Simulation summary

Task: estimate the rev-vdW-DF2 result for the band of the O-H stretch of hydrogen-bonded OH bonded to Si (the highest in wavenumber of 3 such; one mode per cell) at the reacting site before the step O-H* + O-SiMe2(NMe2)* → (O)2SiMe2* + HNMe2 (earlier: SiMe2(NMe2)2 binds at O-H and loses NMe2 as HNMe2) on amorphous SiO₂ surface with 4.1 OH groups per nm² (1.5 nm² surface cell) (remark: such values missed their lab check in r2SCAN+rVV10; one small patch, and a learned potential made the glass).
Answer: harm. freq. 3504 cm^-1

Task: estimate the HSE06 at r2SCAN's lattice result for interstitial Li next to interstitial O in diamond cubic Si [Fd-3m] (charge +1, Cs symmetry, local vibrational mode: the 3rd highest of 4, mainly a stretch of O-Li).
Answer: harmonic mode frequency ω (64-site supercell, Brillouin zone sampled at one point) 578 cm^-1